compound  case  functional  remark  shortest O–Al bond length [Å]  max. O-Al bond distance [Å]  H···A distance as acceptor A in O–H···A [Å]  H···A distance as acceptor A in F–H···A [Å]
hydroxylated α-Al2O3(0001), with 15.3 bridging OH per nm²  surface O atom (bonded to 2 Al; accepting an H bond from F, accepting an H bond from O; level with the adsorbate-free surface's top heavy atom) beside reacted atomic F (turned into HF (with H from the slab, with no bond to the surface)), coverage 0.73 per nm²  r²SCAN+rVV10  other products may be lower  1.84  1.95  2.25  1.54